DFT results

PBE+D3(BJ) run on BiCuH4 [Cmmm], at 1 GPa finished: longest H bond length in the first coordination shell = 2.140 angstrom, volumetric change = -1.889 %
PBE run on LaOH [Fddd], at 9 GPa finished: longest H bond length in the first coordination shell = 2.306 angstrom, volumetric change = -8.774 %
PBE run on goethite (FeHO2), +1% (010) biaxial strain finished: longest H bond length in the first coordination shell = 0.988 angstrom, lattice strain perpendicular to the (010) planes = -0.509 %
PBEsol run on CdGeH2O4 [Pm], -2% (001) biaxial strain finished: longest H bond length in the first coordination shell = 1.101 angstrom, lattice strain perpendicular to the (001) planes = 1.590 %
LDA run on H2Na2OSe [Pm], at 8 GPa finished: longest H bond length in the first coordination shell = 1.504 angstrom, volumetric change = -19.08 %
rev-vdW-DF2 run on H2MnO2 [C2/m], uniaxially strained by +2% along [100] finished: longest H bond length in the first coordination shell = 0.980 angstrom, ⟨ε⊥⟩ = -0.596 %
PBEsol run on LiHS [Pmc21], -1% uniaxial strain along [010] finished: longest H bond length in the first coordination shell = 1.359 angstrom, ⟨ε⊥⟩ = 0.181 %
PBE run on β-divanadium hydride [C2/m], -1.5% (001) biaxial strain finished: longest H bond length in the first coordination shell = 1.799 angstrom, lattice strain perpendicular to the (001) planes = 1.603 %